First-principles data

bare (0001) face of ruthenium, reaction [CH3O3S]* + HfCp(NMe2)3 → NMe2* + [CH3O3S]Hf(C5H5)(NMe2)2* (HfCp(NMe2)3 = (cyclopentadienyl)tris(dimethylamido)hafnium) at a full inhibitor layer of methanesulfonic acid (bound by MeSO3H → CH3SO3* + ½ H2; 5.7 per nm²), less one molecule per cell,, 1.57 nm² cell, gas at 10 Pa | transition-state theory on rev-vdW-DF2//r2SCAN+rVV10 (remark: not checked against measurements; from a constrained structure, not a true saddle; with estimated vibrations) | log10 of the rate constant of the reaction from the adsorbed state in s⁻¹ (250 °C) -20.6
amorphous Al2O3 with 7.2 OH per nm², reaction O-[C3H9Si]* + Mo(NMe2)4 → O-Mo(NMe2)3* + [C3H9Si]NMe2 (Mo(NMe2)4 = tetrakis(dimethylamido)molybdenum) at a full inhibitor layer of (dimethylamino)trimethylsilane (bound by SiMe3(NMe2) + H* → SiC3H9* + C2H7N; 2.7 per nm²), less one molecule per cell,, 1.11 nm² cell, gas at 10 Pa | transition-state theory on HSE06-D3(BJ)//r2SCAN+rVV10 (remark: not checked against measurements; an unconfirmed saddle; one patch of a glass that a learned potential made; the slab has a lower form; with estimated vibrations) | log10 of the rate constant of the reaction from the adsorbed state in s⁻¹ (250 °C) -13.2
hydroxylated m-ZrO2(-111) with 4.5 × 10¹⁴ bridging OH/cm², reaction O-H* + Ru(tmm)(CO)3 → O-Ru(CO)3(tmm·H)* (Ru(tmm)(CO)3 = tricarbonyl(trimethylenemethane)ruthenium) at a full inhibitor layer of bis(dimethylamino)dimethylsilane (bound by SiMe2(NMe2)2 + H* → SiC4H12N* + C2H7N; 2.3 per nm²), less one molecule per cell,, 1.33 nm² cell, gas at 10 Pa | transition-state theory on HSE06-D3(BJ)//r2SCAN+rVV10 (remark: not checked against measurements; with estimated vibrations) | log10 of the rate constant of the reaction from the adsorbed state in s⁻¹ (250 °C) -1.1
Si0.5Ge0.5(100)-(2×1), with one Cl on each dimer atom, reaction GeH4 → GeH3* + H*, 1.22 nm² cell, gas at 10 Pa | transition-state theory on ωB97M-V//r2SCAN+rVV10 (remark: r2SCAN+rVV10 missed its lab check on sticking probabilities; one random arrangement of the alloy; with estimated vibrations) | log10 of the rate constant of the reaction from the adsorbed state in s⁻¹ (250 °C) -8.2
bare tetragonal W2N(001), of the β-Mo2N type, reaction SiMe3(NMe2) → SiMe3* + NMe2* (SiMe3(NMe2) = (dimethylamino)trimethylsilane), 1.46 nm² cell, gas at 10 Pa | transition-state theory on optB88-vdW//r2SCAN+rVV10 (remark: r2SCAN+rVV10 missed its lab check on sticking probabilities; a lower path may exist; a structure isn't fully relaxed; its electronic state is in doubt; the slab has a lower form; with estimated vibrations) | log10 of the rate constant of the reaction from the adsorbed state in s⁻¹ (250 °C) 3.5
bare (110) face of tungsten, reaction [C11H19O2]* + Hf(NMe2)4 → NMe2* + [C11H19O2]Hf(NMe2)3* (Hf(NMe2)4 = tetrakis(dimethylamido)hafnium) at a full inhibitor layer of 2,2,6,6-tetramethyl-3,5-heptanedione (enol) (bound by Hthd → C11H19O2* + ½ H2; 1.3 per nm²), 1.48 nm² cell, gas at 10 Pa | transition-state theory on optB88-vdW//r2SCAN+rVV10 (remark: not checked against measurements; from a constrained structure, not a true saddle; with estimated vibrations) | log10 of the rate constant of the reaction from the adsorbed state in s⁻¹ (250 °C) -40.4
Si(100) (2×1) reconstructed surface with every dimer atom capped by one H, reaction Si-H* + Hf(NMe2)4 → Si-NMe2* + HfH(NMe2)3 (Hf(NMe2)4 = tetrakis(dimethylamido)hafnium) at a full inhibitor layer of butylphosphonic acid (bound by BuPO3H2 + H* → PC4H10O3* + H2; 5.1 per nm²), less one molecule per cell,, 1.18 nm² cell, gas at 10 Pa | transition-state theory on HSE06-D3(BJ)//r2SCAN+rVV10 (remark: not checked against measurements; a structure isn't fully relaxed; a surface atom is drawn up, over an unknown barrier; from a constrained structure, not a true saddle; other bonds change too; with estimated vibrations) | log10 of the rate constant of the reaction from the adsorbed state in s⁻¹ (250 °C) -37.2
amorphous HfO2 with 6.7 OH per nm², carrying the product of MoOCl4 → MoOCl3* + Cl*, reaction MoOCl3* + H2 → MoHCl3(OH)* (with further changes of bonds), 1.19 nm² cell, gas at 10 Pa | transition-state theory on rev-vdW-DF2//r2SCAN+rVV10 (remark: not checked against measurements; one patch of a glass that a learned potential made; other bonds change too; the precursor's own reaction is doubtful; the reference surface relaxed to a lower form; with estimated vibrations) | log10 of the rate constant of the reaction from the adsorbed state in s⁻¹ (250 °C) -7.7
bare (111) face of copper, reaction Hf(NMe2)4 → Hf(NMe2)3* + NMe2* (Hf(NMe2)4 = tetrakis(dimethylamido)hafnium) at a full inhibitor layer of iodoethane (bound by EtI → C2H5* + I*; 2.7 per nm²), less one molecule per cell,, 1.48 nm² cell, gas at 10 Pa | transition-state theory on optB88-vdW//r2SCAN+rVV10 (remark: not checked against measurements; the inhibitors move aside, over an unknown barrier; with estimated vibrations) | log10 of the rate constant of the reaction from the adsorbed state in s⁻¹ (250 °C) -3.8
amorphous SiO2 with 4.1 OH per nm², reaction benzotriazole → C6H4N3* + H* (by N-H scission, opening one of the surface's Si-O bonds), 1.45 nm² cell, gas at 10 Pa | transition-state theory on rev-vdW-DF2//r2SCAN+rVV10 (remark: this method missed its lab check on sticking probabilities; one patch of a glass that a learned potential made; the slab has a lower form; with estimated vibrations) | log10 of the rate constant of the reaction from the adsorbed state in s⁻¹ (250 °C) -4.0
amorphous Si3N4 with 4.3×10¹⁴ cm⁻² NH2 and 4.3×10¹⁴ cm⁻² NH, reaction RuO4 → RuO4* (in which the surface's Si-N bond parts) at a full inhibitor layer of 2,2,6,6-tetramethyl-3,5-heptanedione (enol) (bound by Hthd + NH2* → C11H19O2* + NH3; 1.7 per nm²), 1.16 nm² cell, gas at 10 Pa | transition-state theory on HSE06-D3(BJ)//r2SCAN+rVV10 (remark: not checked against measurements; a structure isn't fully relaxed; from a constrained structure, not a true saddle; its edge-sharing tetrahedra may be unusually reactive; its electronic state is in doubt; one patch of a glass that a learned potential made; other bonds change too; the slab has a lower form; with estimated vibrations) | log10 of the rate constant of the reaction from the adsorbed state in s⁻¹ (250 °C) -12.1
bare TiN(100), reaction benzotriazole → C6H4N3* + H* (by N-H scission, with the H going to the surface's N), 1.16 nm² cell, gas at 10 Pa | transition-state theory on optB88-vdW//r2SCAN+rVV10 (remark: r2SCAN+rVV10 missed its lab check on sticking probabilities; with estimated vibrations) | log10 of the rate constant of the reaction from the adsorbed state in s⁻¹ (250 °C) 8.6
Cu2O(100) with 5.6 bridging OH per nm² (a model of copper's native oxide), reaction O-H* + Ru(C6H6)(chd) → O-Ru(C6H6)(chd·H)* (Ru(C6H6)(chd) = (benzene)(1,3-cyclohexadiene)ruthenium), 1.43 nm² cell, gas at 10 Pa | transition-state theory on rev-vdW-DF2//r2SCAN+rVV10 (remark: this method missed its lab check on sticking probabilities; a lower path may exist; with estimated vibrations) | log10 of the rate constant of the reaction from the adsorbed state in s⁻¹ (250 °C) -1.0
wurtzite CoO(0001) with 5.7 bridging OH per nm² (a model of cobalt's native oxide), reaction O-H* + MoOF4 → O-MoF4(OH)*, 1.40 nm² cell, gas at 10 Pa | transition-state theory on optB88-vdW//r2SCAN+rVV10 (remark: r2SCAN+rVV10 missed its lab check on sticking probabilities; a higher saddle may lie on the way; includes a rearrangement of the surface; other bonds change too; this method nearly closes the oxide's gap; with estimated vibrations) | log10 of the rate constant of the reaction from the adsorbed state in s⁻¹ (250 °C) 3.0
bare Mo(110), reaction [C5H7O2]* + MoO2Br2 → Br* + [C5H7O2]MoO2Br* at a full inhibitor layer of acetylacetone (enol) (bound by Hacac → C5H7O2* + ½ H2; 3.3 per nm²), 1.54 nm² cell, gas at 10 Pa | transition-state theory on rev-vdW-DF2//r2SCAN+rVV10 (remark: not checked against measurements; from a constrained structure, not a true saddle; the adsorbed precursor is ionized, so this holds only at about one per cell; the true top may be higher; with estimated vibrations) | log10 of the rate constant of the reaction from the adsorbed state in s⁻¹ (400 °C) 1.8
disordered RuO2 on Ru(0001) with an OH density of 3.8 nm⁻² (ruthenium native-oxide model), reaction O-[C3H9Si]* + Ru(EtCp)2 → O-Ru(EtCp)* + [C3H9Si]EtCp (Ru(EtCp)2 = bis(ethylcyclopentadienyl)ruthenium) at a full inhibitor layer of (dimethylamino)trimethylsilane (bound by SiMe3(NMe2) + H* → SiC3H9* + C2H7N; 2.5 per nm²), 1.57 nm² cell, gas at 10 Pa | transition-state theory on optB88-vdW//r2SCAN+rVV10 (remark: not checked against measurements; from a constrained structure, not a true saddle; its electronic state is in doubt; one patch of a glass that a learned potential made; with estimated vibrations) | log10 of the rate constant of the reaction from the adsorbed state in s⁻¹ (250 °C) -29.1
clean C54-TiSi2(001) surface, reaction [C5H4N]* + Hf(NMe2)4 → NMe2* + [C5H4N]Hf(NMe2)3* (Hf(NMe2)4 = tetrakis(dimethylamido)hafnium) at a full inhibitor layer of pyridine (bound by pyridine → C5H4N* + H*; 3.8 per nm²), 1.57 nm² cell, gas at 10 Pa | transition-state theory on optB88-vdW//r2SCAN+rVV10 (remark: not checked against measurements; from a constrained structure, not a true saddle; the slab has a lower form; with estimated vibrations) | log10 of the rate constant of the reaction from the adsorbed state in s⁻¹ (250 °C) -25.7
a-MoO3 with 4.1 OH/nm² (Mo native oxide model), reaction O-H* + RuO4 → O-RuO3(OH)*, 1.46 nm² cell, gas at 10 Pa | transition-state theory on optB88-vdW//r2SCAN+rVV10 (remark: r2SCAN+rVV10 missed its lab check on sticking probabilities; an upper limit; from a constrained structure, not a true saddle; one patch of a glass that a learned potential made; with estimated vibrations) | log10 of the rate constant of the reaction from the adsorbed state in s⁻¹ (250 °C) 4.6
amorphous WO3 with 4.1 OH per nm² (a model of tungsten's native oxide), reaction MoCl5 → MoCl4* + Cl* at a full inhibitor layer of bis(dimethylamino)dimethylsilane (bound by SiMe2(NMe2)2 + 2 H* → SiC4H13N* + C2H7N; 2.0 per nm²), 1.46 nm² cell, gas at 10 Pa | transition-state theory on HSE06-D3(BJ)//r2SCAN+rVV10 (remark: not checked against measurements; from a constrained structure, not a true saddle; one patch of a glass that a learned potential made; the reference layer relaxed to a lower form; with estimated vibrations) | log10 of the rate constant of the reaction from the adsorbed state in s⁻¹ (400 °C) 9.4
amorphous TiO2 with 4.1 OH per nm², reaction O-[C4H12NSi]* + MoO2Cl2 → O-MoOCl2(O[C4H12NSi])* at a full inhibitor layer of bis(dimethylamino)dimethylsilane (bound by SiMe2(NMe2)2 + H* → SiC4H12N* + C2H7N; 2.0 per nm²), less one molecule per cell,, 1.46 nm² cell, gas at 10 Pa | transition-state theory on optB88-vdW//r2SCAN+rVV10 (remark: not checked against measurements; one patch of a glass that a learned potential made; with estimated vibrations) | log10 of the rate constant of the reaction from the adsorbed state in s⁻¹ (400 °C) 5.0